Formula, Space group, Case, Functional, Computed band gap [eV], measured
Al₃P₂Sb, I-4m2, biaxially strained by -2% in the (001) plane, SOGGA, 0.48, -
Cr7Ge, Pm-3, +1% biaxial strain in the (001) plane, LDA, 0.00, -
SrMn2Sb2, I4/mmm, at 0.5 GPa, r²SCAN, 0.38, -
Mo₂IrNi, Pmm2, -, r²SCAN+SOC, 0.00, -
h-BN-type magnesium monoxide, -, biaxially strained by -0.75% in the (11-20) plane, LDA, 3.44, "unstrained MgO (rocksalt, Fm-3m): band gap = 7.77 eV (300 K)"
BaIn2S2Se2, Cccm, -, HSE, 3.01, -
RbK3Na2P2, P3m1, on the lattice of RbK3Na2As2, GGA-PBEsol, 0.26, -
Cs2NaRhF6, Fm-3m, +1.5% biaxial strain in the (001) plane, LDA, 1.86, -
BaAuNiGa, R3m, -, HSE, 0.00, -
ScInN2, P-4m2, -, HSE, 2.33, -
Ga₂Al₂Te₅Se, Cm, -, HSE06+D3(BJ), 1.17, -
SiS₂ (silicon(IV) sulfide), I4/mcm, -, LDA, 0.00, -